First-principles data

orthorhombic InOSbSc4 (space group No. 63) | DFT (r2SCAN) | electronic density of states at the Fermi level N(EF) 0.53 per eV per atom
ZrAgIn (space group P63/mmc) | DFT (r2SCAN) | electronic density of states at the Fermi level N(EF) 0.75 per eV per atom
SrAl2SnSi (space group P3m1) | DFT (r2SCAN) | electronic density of states at the Fermi level N(EF) 0.16 per eV per atom
tetragonal AgPt2Sc2 (space group No. 127) | DFT (r2SCAN) | electronic density of states at the Fermi level N(EF) 0.64 per eV per atom
tetragonal Ga5MnZr (space group No. 123) | DFT (r2SCAN) | electronic density of states at the Fermi level N(EF) 0.27 per eV per atom
monoclinic Au2Pd3Ti4 (space group No. 12) | DFT (r2SCAN) | electronic density of states at the Fermi level N(EF) 0.64 per eV per atom
trigonal LaP2Pd2Sr (space group No. 164) | DFT (r2SCAN) | electronic density of states at the Fermi level N(EF) 0.23 per eV per atom
orthorhombic Au2Ge4Pt2Sr3 (space group No. 71) | DFT (r2SCAN) | electronic density of states at the Fermi level N(EF) 0.46 per eV per atom
orthorhombic BGaMo (space group No. 63) | DFT (r2SCAN) | electronic density of states at the Fermi level N(EF) 0.23 per eV per atom
Rh7In3 (space group C2/m) | DFT (r2SCAN) | electronic density of states at the Fermi level N(EF) 0.98 per eV per atom
YCoSn2 (space group Immm) | DFT (r2SCAN) | electronic density of states at the Fermi level N(EF) 0.41 per eV per atom
CaRhSi2 (space group Cmcm) | DFT (r2SCAN) | electronic density of states at the Fermi level N(EF) 0.39 per eV per atom
monoclinic IrO6W (space group No. 14) | DFT (r2SCAN) | electronic density of states at the Fermi level N(EF) 0.15 per eV per atom
ScCoSb (space group F-43m) | DFT (r2SCAN) | electronic density of states at the Fermi level N(EF) 1.05 per eV per atom
orthorhombic Ce2InS5 (space group No. 55) | DFT (r2SCAN) | electronic density of states at the Fermi level N(EF) 0.84 per eV per atom
orthorhombic Au5Ge3La2 (space group No. 72) | DFT (r2SCAN) | electronic density of states at the Fermi level N(EF) 0.40 per eV per atom
hexagonal MgThZn4 (space group No. 191) | DFT (r2SCAN) | electronic density of states at the Fermi level N(EF) 0.40 per eV per atom
orthorhombic Al3Co2La (space group No. 63) | DFT (r2SCAN) | electronic density of states at the Fermi level N(EF) 0.35 per eV per atom
Zr4C2P (space group Cmcm) | DFT (r2SCAN) | electronic density of states at the Fermi level N(EF) 0.30 per eV per atom
cubic TiSb (titanium monoantimonide) (space group No. 198) | DFT (r2SCAN) | electronic density of states at the Fermi level N(EF) 0.53 per eV per atom
monoclinic La2Sr3Te6Y (space group No. 12) | r²SCAN+rVV10 | electronic density of states at the Fermi level N(EF) 0.45 per eV per atom
monoclinic CrN2Se2 (space group No. 12) | r²SCAN+rVV10 | electronic density of states at the Fermi level N(EF) 0.082 per eV per atom
BaNiAuGa2 (space group P4/nmm) | DFT (r2SCAN) | electronic density of states at the Fermi level N(EF) 0.52 per eV per atom
Ba2Au6Si3 (space group P-62m) | DFT (r2SCAN) | electronic density of states at the Fermi level N(EF) 0.41 per eV per atom
tetragonal As2Co2La (space group No. 139) | DFT (r2SCAN) | electronic density of states at the Fermi level N(EF) 0.50 per eV per atom
rhombohedral Rh3Y4 (space group No. 166) | DFT (r2SCAN) | electronic density of states at the Fermi level N(EF) 0.46 per eV per atom
monoclinic Se6SrY5 (space group No. 12) | r²SCAN+rVV10 | electronic density of states at the Fermi level N(EF) 0.44 per eV per atom
rhombohedral Au4Ca2LaSr (space group No. 166) | DFT (r2SCAN) | electronic density of states at the Fermi level N(EF) 0.57 per eV per atom
TiMn2Rh3 (space group P4/mmm) | DFT (r2SCAN) | electronic density of states at the Fermi level N(EF) 0.37 per eV per atom
CaGeSi (space group C2/m) | DFT (r2SCAN) | electronic density of states at the Fermi level N(EF) 0.18 per eV per atom
monoclinic Ag2Al3Ca2 (space group No. 12) | DFT (r2SCAN) | electronic density of states at the Fermi level N(EF) 0.43 per eV per atom
orthorhombic Ga9In2Sr3 (space group No. 71) | DFT (r2SCAN) | electronic density of states at the Fermi level N(EF) 0.34 per eV per atom